Computed values

Calculations on non-crystalline GeSbTeSe (atomic ratio Ge:Sb:Te:Se = 20:11:35.9:33.1) with DFT-HSE06 (remark: a learned potential made the glass) yield a calculated band gap Eg excluding band-tail states of 1.656 eV.

With r2SCAN+D3, we obtain for non-crystalline SbTe₄ (remark: a learned potential made the glass) a calculated band gap Eg excluding band-tail states of 0.786 eV.

With DFT-HSE06, we obtain for non-crystalline GeSbTe (atomic ratio Ge:Sb:Te = 33:5:62) (remark: a learned potential made the glass) a calculated band gap Eg excluding band-tail states of 1.159 eV.

Calculations on amorphous Sb10Si9Te81 with DFT-HSE06 (remark: a learned potential made the glass) yield a calculated band gap Eg excluding band-tail states of 1.187 eV.

With r2SCAN+D3, we obtain for non-crystalline GeSiSe (atomic ratio Ge:Si:Se = 36:9:55) (remark: a learned potential made the glass) a calculated band gap Eg excluding band-tail states of 1.725 eV.

Calculations on non-crystalline GeSiTe (atomic ratio Ge:Si:Te = 8:20:72) with DFT-HSE06 (remark: a learned potential made the glass) yield a calculated band gap Eg excluding band-tail states of 1.499 eV.

Calculations on amorphous Ge29Si9Te47.7Se14.3 with DFT-HSE06 (remark: a learned potential made the glass) yield a calculated band gap Eg excluding band-tail states of 1.471 eV.

Calculations on amorphous Ge21Se64.8S14.2 with DFT-HSE06 (remark: a learned potential made the glass) yield a calculated band gap Eg excluding band-tail states of 2.487 eV.

Calculations on non-crystalline GeSiAsTe (atomic ratio Ge:Si:As:Te = 20:10:27:43) with DFT-HSE06 (remark: a learned potential made the glass) yield a calculated band gap Eg excluding band-tail states of 1.426 eV.

Calculations on non-crystalline GeSiSeS (atomic ratio Ge:Si:Se:S = 18:10:51.1:20.9) with DFT-HSE06 (remark: a learned potential made the glass) yield a calculated band gap Eg excluding band-tail states of 2.617 eV.

Calculations on amorphous As16Si7Se77 with DFT-HSE06 (remark: a learned potential made the glass) yield a calculated band gap Eg excluding band-tail states of 2.408 eV.